Simulation summary

[GGA-PBEsol] Ni4Co2Fe3Mn3 in P2/m: magnetic moment = 2.05 μB per atom
[GGA-PBEsol] Bi2Cu4CoAu5 in Cm (remark: not the ground state): magnetic moment = 0.12 μB per atom